DFT results

According to harmonic transition-state theory on r²SCAN+rVV10//rev-vdW-DF2, Al/Ni-terminated NiAl(110): AlH(N(CH₃)₃)* -> AlH* + N(CH₃)₃* (remark: the same calculation in rev-vdW-DF2 missed its lab check on barriers) has a log10(kf/s⁻¹) at 200 °C of 5.7, a log10(kf/s⁻¹) at 300 °C of 7.1, a log10(kf/s⁻¹) at 400 °C of 8.0 and a log₁₀(k_−1/s⁻¹), reverse step, per site with θ = 1 for each reacting adsorbate, T = 300 °C of 7.9. At the r²SCAN + spin-orbit coupling level, B2 PdCu (crystal structure from r2SCAN) shows a ballistic-limit conductance per cross-sectional area, current crossing the (001) plane of 0.805 ×10¹⁵ S/m², a ballistic-limit conductance per cross-sectional area, current crossing the (110) plane of 0.703 ×10¹⁵ S/m² and a ballistic-limit conductance per cross-sectional area, current crossing the (111) plane of 0.740 ×10¹⁵ S/m². At the r²SCAN ΔSCF on r²SCAN+rVV10 geometries level, an O atom (bonded to 2 O) of intact adsorbed O3 on bare NiSi(010), in the setting Pnma, whose b is the shortest axis (coverage 0.89 per nm²) (remark: not checked against measurements; the thin slab distorts; the surface is metastable, as it has a lower form; at best metastable, as a reacted form is lower) shows a core-level O 1s binding-energy shift (relative to O bonded to 2 O in gaseous O3, after adding the adsorbate-free surface's work function) of -9.86 eV, an initial-state part of the O 1s shift (relative to O bonded to 2 O in gaseous O3, after adding the adsorbate-free surface's work function) of -4.64 eV and a final-state (screening) part of the O 1s shift (relative to O bonded to 2 O in gaseous O3, after adding the adsorbate-free surface's work function) of -5.22 eV. According to LAK, cubic BiPdSe [P2₁3, No. 198] (crystal structure from r2SCAN) has an average Fermi velocity of 4.48 ×10⁵ m/s. At the r²SCAN+rVV10 level, the reaction HfCp(NMe2)3 → C11H22HfN3* + H* (by C-H scission; HfCp(NMe2)3 = (cyclopentadienyl)tris(dimethylamido)hafnium) at a full inhibitor layer of hexafluoroacetylacetone (enol) (bound by Hhfac → C5HO2F6* + ½ H2; 2.7 per nm²) on bare Cu(111) (1.48 nm² cell) (remark: an unconfirmed saddle; the inhibitors move aside, over an unknown barrier) shows a C–H distance between the reacting atoms in the transition state of 1.71 Å, a H–Cu distance between the reacting atoms in the transition state of 1.79 Å and a C–Cu distance between the reacting atoms in the transition state of 3.02 Å. At the RPBE//r²SCAN+rVV10 level, the etch step (*O)3Si(OH) + HF(g) → (*O)2SiF(OH) + *OH (HF breaking the Si-O back bond, with a neighbouring group of the surface as the proton's relay) on amorphous SiO2 with 4.1 OH per nm² (at a site where one Si atom starts bonded to O at 1.60, O at 1.63, O at 1.64, O at 1.64 Å, 1.45 nm² cell) (remark: not checked against measurements; one patch of a glass that a learned potential made; one site of one small amorphous model; the surface is metastable, as it has a lower form) shows an E_ads before reaction (negative = bound) of -0.27 eV. At the ωB97X-D3(BJ) level, the gas-phase abstraction Ru(PhEt)(chd) + H → Ru(cyclo[CH2CHCHCHCHCH])(PhEt) + H2 (PhEt: ethylbenzene, chd: 1,3-cyclohexadiene) shows a ΔS_rxn at 298 K and 1 bar of 28.7 J/(mol K) and a change in zero-point energy on reaction of -10.5 kJ/mol. At the HSE06 level, the Cᵢ defect in A-type lanthana (remark: a lower state may be missing; this method missed its lab check) shows a highest stable charge state of 4 e and a q_min (lowest stable charge state) of -2 e. At the LAK on r²SCAN geometries level, an O atom (bonded to 2 In and 1 Ga; 3.75 Å from the defect) at interstitial H (charge -1; as a hydroxyl; nearest metals Ga at 2.5 Å, In at 2.8 Å, Zn at 3.1 Å, Ga at 3.2 Å and Zn at 5.4 Å) in a-InGaZnO₄ (low density, 5.24 g/cc) (remark: such values missed their lab check; a learned potential made the glass; it may ionize in a larger cell; metals trap two of the electrons, and in HSE06 such forms are almost never as stable as charge +1; includes a lasting rearrangement of the glass) shows a ¹⁷O quadrupole coupling constant (C_Q) of 4.03 MHz. According to r²SCAN, a nearest-neighbor C_Si–Ge_Si pair in β-silicon nitride [P6₃/m, No. 176] (charge -2, atom: C with 3 N at 1.48 to 1.51 Å and 1 Si at 1.94 Å, part of the defect) has a ground-state partial charge on carbon from Bader analysis of 0.53 e. At the rev-vdW-DF2 level, the band of the Al-Cl stretch of Cl bonded to Al (one mode per cell) at the reacting site after the step MoOCl4 → MoOCl3* + Cl* on bare (111)-oriented Al (supercell cross-section 1.1 nm²) (remark: the product may have lower forms) shows a mean length of the bonds involved in the stretch of 2.187 Å. At the HSE06 level, the Sc_Si defect in 4H-silicon carbide [P6₃mc, No. 186] (Si(k) site, total magnetization 1 μ_B (q = 0) and 0 μ_B (q = -1)) shows an acceptor ionization energy (0/-) of 0.47 eV and a (0/-) charge transition level below the CBM of 2.67 eV. As measured, SiC (6H, P63mc) has a defect level above the valence band of 0.55 eV (for Sc, acceptor, thermal ionisation energy, one of two values, Hall or admittance spectroscopy) and a defect level above the valence band of 0.24 eV (for Sc, acceptor, first of two levels, thermal ionisation energy). According to r²SCAN+rVV10, I_S in free-standing monolayer 1T-SnS₂ (remark: depends on the cell's size; such values missed their lab check) has an acceptor ionization energy (0/-) of 2.10 eV, a (0/-) charge transition level below the CBM of -0.15 eV and a vacuum-referenced (0/-1) charge transition level of -5.01 eV. According to DD-RSH-CAM, Al on Si's site in zinc-blende GeSi [F-43m] (remark: this method missed its lab check) has a highest stable charge state of 0.00 e and a q_min (lowest stable charge state) of -1 e. At the ωB97M-V//ωB97X-D3(BJ) level, the gas-phase dissociation SnCl3(OPh) → SnCl2(OPh) + Cl (remark: not checked against measurements) shows a bond dissociation energy at 0 K of 3.31 eV. According to scalar-relativistic LDA, a two-atom system of uncharged Rh and Bi in free space (different orbitals for different spins, lowest state found) (remark: unlike r2SCAN's) has a net number of unpaired electrons at 0.5 Å of 0.00, a net number of unpaired electrons at 1.5 Å of 0.00 and a net number of unpaired electrons at 2.4 Å of 0.00.